K2Li4BiSb (Pmm2, #25), -1.5% [001] uniaxial strain / HSE / calculated direct gap E_g,dir: 1.118 eV / strain energy: 0.248 meV/atom / uniaxial stress (tension positive): -0.191 GPa